amorphous Ga-Zn mixed oxide with a molar Ga-to-Zn ratio of 2:1, Ga atom (bonded to 4 O; 3.12 Å from the defect) at an O vacancy holding one H (charge +1; as H on metal; the missing O was bonded to 2 Ga and 1 Zn; nearest metals Zn at 1.9 Å, Ga at 2.0 Å, Ga at 2.5 Å, Ga at 3.1 Å and Ga at 3.2 Å) / r²SCAN (remark: such values missed their lab check; a learned potential made the glass) / quadrupole interaction constant C_Q of the ⁷¹Ga nucleus: -15.2 MHz / η_Q: 0.80
CH3CCH adsorbed on Al-terminated NiAl(100) / rev-vdW-DF2 (remark: this method missed its lab check) / adsorption energy ΔE_ads (exothermic negative): -2.89 eV / ΔE_f [CH₄(g)/H₂(g) reference]: 1.95 eV
bare Cu(111), Cl atom (in BCl2; bonded to B) of the adsorbed product of the step BCl3 → BCl2* + Cl*, coverage 1.14 per nm² / r2SCAN ΔSCF on r2SCAN+rVV10 geometries (remark: not checked against measurements; the product may have lower forms) / ΔBE(Cl 2p3/2) vs. Cl bonded to B in BCl₃(g) (adsorbate-free surface work function Φ added): -3.03 eV / Cl 2p3/2 BE shift, initial-state part (adsorbate-free surface WF added, reference: Cl bonded to B in gas-phase BCl₃): 0.09 eV / Cl 2p3/2 BE shift due to final-state effects, referenced to Cl bound to B in BCl₃ vapor (WF of the adsorbate-free surface added to the BE): -3.12 eV
Si(110), with one H on each top Si atom, surface Si atom (bonded to 3 Si, and to O of the adsorbate; 0.1 Å above the adsorbate-free surface's top heavy atom) beside reacted hexafluoroacetylacetone (enol) (turned into C5H3F6O2 (with H from the slab, on Si)), coverage 0.80 per nm² / PBEsol ΔSCF on r2SCAN+rVV10 geometries (remark: its lab check passed, but had no case like this; other products may be lower) / Si 2p3/2 BE (vs. E_vac of the adsorbate-free surface, one-point calibration to experiment): 104.96 eV / Si 2p3/2 BE shift from the substrate signal: 0.93 eV
α-cristobalite SiO2(101) with 4.9 single silanols per nm², Sb atom (in C2H6NSb; bonded to N, and to O of the surface) of the adsorbed product of the step O-Sb(NMe2)2* + H → O-Sb(NMe2)* + HNMe2 (earlier: Sb(NMe2)3 binds at O-H and loses NMe2 as HNMe2), coverage 0.61 per nm² / HSE06 ΔSCF on r2SCAN+rVV10 geometries (remark: not checked against measurements; the product may have lower forms; less sure, as electrons probably drifted into a level that the hole pulls down; about the mean of a spin-split line) / core-level Sb 3d5/2 binding-energy shift (relative to Sb bonded to 3 N in gaseous Sb(NMe2)3): 0.39 eV
glassy GeSe₂, reaction Ge-Se + H2 → Ge-H + H-Se of one molecule with one Ge-Se bond, for cleavage of one 2.53 Å bond selected for a low transition-state energy, where the attacked Ge has 3 Se neighbors and the departing Se has 2 Ge neighbors, with an Ge–Se–Ge angle of 89° / transition-state theory on r2SCAN+rVV10 (remark: not checked against measurements; a learned potential made the glass; no tunnelling or back reaction) / log₁₀ A (pre-exponential factor A in s⁻¹, with zero-point correction, 25 °C): 12.4 / log₁₀ A (pre-exponential factor A in s⁻¹, with zero-point correction, 400 °C): 12.2 / log₁₀ A (pre-exponential factor A in s⁻¹, with zero-point correction, 900 °C): 12.1
amorphous InGaZnO_x (In/Ga/Zn molar ratio 1/3/6), O atom (bonded to 1 In, 1 Ga and 1 Zn; 1.97 Å from the defect) at interstitial H (charge +1; as a hydroxyl; nearest metals Zn at 2.4 Å, Zn at 2.4 Å, Zn at 2.6 Å, Ga at 2.8 Å and Zn at 2.8 Å) / r²SCAN (remark: such values missed their lab check; a learned potential made the glass; includes a lasting rearrangement of the glass) / ¹⁷O NMR quadrupolar coupling parameter C_Q: 3.42 MHz / η_Q: 0.26
shorted capacitor of tetragonal (P4mm) PbZr0.5Ti0.5O3 (001) between Ru(0001) electrodes, 11 cation planes thick, ending in (Zr,Ti)O2, ordered alloy, hcp Ru strained to fit the film, abrupt single-domain model, at the interface that the polarization points toward / r2SCAN+rVV10 (remark: not checked against measurements) / d_int (last cation plane of the film to first plane of the electrode): 2.36 angstrom / rumpling of the electrode's first atomic plane: 0.29 angstrom / Q_Bader/A of the electrode's nearer half: -1.15 e/nm² / mean Bader charge on the outermost oxygen atoms of the film: -1.26 e / height of the film's outermost O atom relative to its last cation plane: 0.07 angstrom
PtAl₂ (space group Fm3̄m), C1 (fluorite) structure, balanced biaxial tensile strain in (110), out-of-plane lattice spacing relaxed / r²SCAN / Al–Al distance for the most elongated neighbor pair under 0% biaxial strain: 2.949 angstrom / Al–Al distance for the most elongated neighbor pair under 0.8% biaxial strain: 3.003 angstrom / Al–Al distance for the most elongated neighbor pair under 2% biaxial strain: 3.092 angstrom / Al–Al distance for the most elongated neighbor pair under 3% biaxial strain: 3.174 angstrom
reaction Al(C₂H₅)I₂* → AlI₂* + C₂H₅* on Al/Cu-terminated θ-CuAl₂(101) / optB88-vdW//rev-vdW-DF2 (remark: the same calculation in rev-vdW-DF2 missed its lab check) / activation energy from the adsorbed reactant: 0.64 eV / transition-state energy referenced to the vapour-phase reactant: -1.23 eV
4H-SiC, Be dopant on a Si site paired with a F dopant on a C site, 4H polytype, charge 0, spin 1/2, on the hexagonal site of Si and the quasi-cubic site of C, about C1 symmetry, nucleus: Si with 3 C at 1.83 to 1.85 Å and 1 F at 1.85 Å, 3.45 Å from the atom with the most spin / HSE06 (remark: this charge is never the stable one; the isotropic part lacks core polarization) / ²⁹Si A-tensor principal component of least magnitude: -1.10 MHz / intermediate-magnitude principal value of the ²⁹Si hyperfine tensor: -1.75 MHz / ²⁹Si principal hyperfine coupling constant of largest magnitude: -17.2 MHz
2H-MoSe2 (space group P63/mmc), Gd on Mo's site / r2SCAN+rVV10 with HSE06 band edges (remark: the carriers may be the host's own; this method missed its lab check; 4f levels left out) / charge-state transition level (0/−) referenced to the VBM: 0.34 eV / charge-state transition level (0/−) under the CBM: 1.05 eV / charge-state transition level (−/2−) referenced to the VBM: 0.76 eV / charge-state transition level (−/2−) under the CBM: 0.64 eV
rutile GeO₂, Ru dopant on a Ge site, charge +1, spin 3/2, about D2h symmetry, nucleus: Ru with 6 O at 1.91 to 1.94 Å, part of the defect and with the most spin / PBEsol on HSE06 geometries (remark: transition-metal guests' couplings missed their lab check; not a gapped ground state in this method; the orbital term is left out, and may be large) / isotropic hyperfine coupling constant a_iso for ruthenium-101: 38.6 MHz / dipolar hyperfine coupling T of ruthenium-101 (A∥ = a_iso + 2T): -1.52 MHz
bare GaN(10-10), band of the symmetric Mo-N stretch of N bonded to three Ga and Mo (mixed with the Ga-N stretch of N bonded to three Ga and Mo; one mode per cell) at the reacting site after the step MoO2Cl2 → MoO2Cl* + Cl*, 1.0 nm² cell / r2SCAN+rVV10 (remark: the product may have lower forms) / mean length of the bonds involved in the stretch: 2.009 angstrom / Cartesian force constant of the bonded pair projected onto the bond axis: 9.7 eV/Å² / relative contribution of the named vibration to the band: 45 %
SnO₂ (space group P42/mnm) with 1.04% of the O atoms replaced by S (5.7×10²⁰ cm⁻³), supercell with periodic neutral dopants, lattice constants from r2SCAN for the undoped host, m site, no spin-orbit / r²SCAN (remark: the same calculation in HSE06 missed its lab check; another form is close in energy, and other methods may prefer it; other states lie between the host-like edges) / calculated doping-induced change in the separation of the host-like conduction and valence band edges: 0.104 eV
SiO2 on Si0.5Ge0.5(001) strained to Si, Si dangling bond (backed by two Si and one Ge, a centre of the Pb family) near the interface, 0.9 Å into the Si0.5Ge0.5 from interface 1, total charge 0, reaction: Si• + H2 → Si-H + H / HISS (remark: one path at one site in one model; the same calculation in HSE06 missed its lab check) / reaction energy at infinite separation of reactants and products: 1.03 eV
ZrO₂(1̄11) (monoclinic, hydroxylated, bridging OH at 4.5 nm⁻²), C atom (bonded to 2 H, C and Si) of intact adsorbed Si(nPr)(OMe)3, at a coverage of 0.75/nm² / HSE06 ΔSCF on r2SCAN+rVV10 geometries (remark: not checked against measurements; a bond of the surface opens) / core-level C 1s binding-energy shift (relative to C bonded to 2 H, C and Si in gaseous Si(nPr)(OMe)3): -0.57 eV
V_O–N pair near the monoclinic HfO₂(001)/amorphous SiO₂ heterointerface, in the amorphous SiO₂, 0.6 Å away from interface 1 / HSE06 (remark: one site in one model; includes a wider rearrangement of the stack; its depth differs with its charge; not checked against measurements) / N binding energy at fixed charge state q = +2 (free-atom reference, positive = bound): 1.50 eV
reaction AlH(CH3)2* → Al(CH3)2* + H* on Al-terminated γ-TiAl(110) precovered with 4.4 N(CH3)2 per nm², slab cell with a surface area of 1.37 nm² / harmonic transition-state theory on rev-vdW-DF2 (remark: this method missed its lab check on clean surfaces' barriers; the layer rearranges into a higher form than its reference, and a lower one may exist; an adsorbed state may be short-lived) / log10 of the forward rate constant in s⁻¹ at 200 °C: 13.0 / log10 of the forward rate constant in s⁻¹ at 300 °C: 13.1 / log10 of the forward rate constant in s⁻¹ at 400 °C: 13.1
wurtzite AlN, Hf dopant on an Al site paired with an Y dopant on an Al site, charge +1, atom: N with 2 Al at 1.88 Å, 1 Hf at 2.02 Å and 1 Y at 2.19 Å, 2.0 Å from the defect / HSE06 ΔSCF on r2SCAN geometries (remark: such values missed their lab check) / N 1s core-level shift (CLS) referenced to the ideal bulk crystal: 0.34 eV
a 6-layer stack of MoS2 in AbA BcB CaC AbA BcB AbA stacking, sites lettered from the bottom, anions in capitals / r2SCAN+rVV10 / a (fixed at the monolayer value): 3.171 angstrom / electrostatic potential difference (vacuum above minus vacuum below): -168.8 mV / vertical 2D polarization (up is positive): -1.495 pC/m
monoclinic HfO2 (space group P21/c), Nb on Hf's site next to Sn on Hf's site, charge -2, spin 1/2, about C1 symmetry, nucleus: Hf with 7 O at 2.06 to 2.26 Å, 3.42 Å from the atom with the most spin / PBEsol on HSE06 geometries (remark: hardly checked against measurements for such a metal; the isotropic part lacks core polarization) / isotropic hyperfine coupling constant of ¹⁷⁷Hf: 10.7 MHz / axial part (A∥ − A_iso)/2 of the ¹⁷⁷Hf hyperfine tensor: 0.30 MHz
Ge(100)-(2×1), OH + H on every dimer, non-alternating (all OH on the same side of the dimer row), reaction O-H* + SiH2Cl2 → O-SiH2Cl* + HCl (first ligand exchange), in-plane supercell area 1.28 nm² / transition-state theory on rev-vdW-DF2//r2SCAN+rVV10 (remark: r2SCAN+rVV10 missed its lab check on barriers) / log10 of the number of barrier crossings per second per free site from the gas at 1 Torr, 100 °C: 3.2 / log10 of the number of barrier crossings per second per free site from the gas at 1 Torr, 200 °C: 2.6 / log10 of the number of barrier crossings per second per free site from the gas at 1 Torr, 300 °C: 2.3 / log10 of the number of barrier crossings per second per free site from the gas at 1 Torr, 400 °C: 2.1 / base-10 logarithm of the rate constant (s⁻¹) at 100 °C, with the adsorbed state as the initial state: 9.4 / base-10 logarithm of the rate constant (s⁻¹) at 200 °C, with the adsorbed state as the initial state: 10.1
Ru₂Al₃ (space group I4/mmm), W diffusing by the vacancy mechanism, replacing aluminum, with an aluminum-site vacancy as its partner / optB86b-vdW on r2SCAN geometries (remark: not checked against measurements; activation energies built on it missed their lab check) / E_m in the (001) plane: 1.51 eV / upper bound on the 3D migration barrier: 3.71 eV / maximum saddle-point energy of the dopant-moving jumps, with the lowest dopant–vacancy pair as zero: 1.51 eV
rearranged amorphous Si₃N₄ with F and NH, one impact of a neutral 15 eV Ar atom, straight down the normal, aimed 1.77 Å off the H atom sitting 0.7 Å above the top and 1.30 Å off the N atom at the top, slab at 0 K / r2SCAN molecular dynamics (remark: one trajectory, not a mean; a learned potential made the glass) / maximum N recoil energy in the slab: 2.72 eV / maximum F recoil energy in the slab: 0.59 eV / maximum H recoil energy in the slab: 0.39 eV
(001)-oriented polar orthorhombic Hf₀.₅Zr₀.₅O₂ (space group Pca2_1) between short-circuited tantalum-terminated TaN(111) electrodes, N = 8 cation planes, ordered alloy, strained rock-salt TaN fitted to the film, atomically sharp single-domain model, polarization referenced to cubic fluorite, 1/2 O removed for every outermost cation at the top interface, polarization directed away from the top interface / r2SCAN+rVV10 (remark: not checked against measurements; an electrode reconstructed) / out-of-plane polarization change ΔP_z from cubic fluorite to the film-center structure at zero field: 59.0 μC/cm² / electric displacement D at the film center: 60.4 μC/cm² / mid-film strain along the film normal, referenced to bulk with identical in-plane lattice constants: -0.3 %
protolysis reaction Ga(CH₃)₃(g) + (CH₃)₂NNH₂(g) → Ga(CH₃N(CH₃)NH)(CH₃)₂(g) + CH₄(g) / PW6B95-D3(BJ)//ωB97X-D3(BJ) (remark: the same calculation in ωB97M-V missed its lab check on activation energies) / 298 K activation enthalpy for the singlet channel measured from the separated-reactant asymptote: 58.7 kJ/mol
AlCl3 adsorbed on Al-terminated RuAl(100) precovered with 1.9 chd per nm², 1.61 nm² cell, chd: 1,3-cyclohexadiene / rev-vdW-DF2 (remark: this method missed its lab check on clean surfaces) / adsorption energy ΔE_ads (exothermic negative): -2.70 eV
SiBr₂I* dissociation to SiBrI* and Br* on C54-phase TiSi₂(131) with mixed Si/Ti termination (indexed with a < b < c) / harmonic transition-state theory on optB88-vdW//rev-vdW-DF2 (remark: the same calculation in rev-vdW-DF2 missed its lab check on barriers) / log10 of the forward rate constant in s⁻¹ at 200 °C: 11.2 / log10 of the forward rate constant in s⁻¹ at 300 °C: 11.4 / log10 of the forward rate constant in s⁻¹ at 400 °C: 11.6
HF-mediated scission of the Si–O bond of Si(CH₂CH₂CF₃)(OH)₂-OSiH₃, a cluster model of a low-κ film or a silane monolayer, in water, 3 extra explicit H2O, [etchant] = 1 M, associative pathway / LC-ωPBE-D3(BJ)/SMD//B3LYP-D4 (remark: this method missed its lab check) / ΔG‡(25 °C, largest rise from reactants or any earlier minimum): 66.8 kJ/mol / log10 of the per-bond transition state theory rate in s⁻¹ at 25 °C in 1 M etchant: 1.1
alpha-Al₂O₃ (space group R3̄c), C dopant on an Al site paired with an Al-site vacancy, charge +2, spin 2, about C1 symmetry, nucleus: O with 3 Al at 1.87 to 1.94 Å, 9.35 Å from the atom with the most spin, mean of 2 alike / PBEsol on HSE06 geometries (remark: the ground state is unsure) / ¹⁷O A_iso: -6.10 MHz / electron–nuclear dipolar coupling constant T for ¹⁷O (A∥ = A_iso + 2T): -22.0 MHz / ¹⁷O nuclear quadrupole coupling e²Qq/h: -8.47 MHz / spin density integrated over the atom's Voronoi cell: 0.574 electrons
Ta2N (space group P-31m), Na migration by the interstitial mechanism / r²SCAN (remark: not checked against measurements) / E_m in the (001) plane: 0.65 eV / migration barrier in all three dimensions: 1.10 eV / solution energy at the highest saddle point, relative to bulk Na: 9.37 eV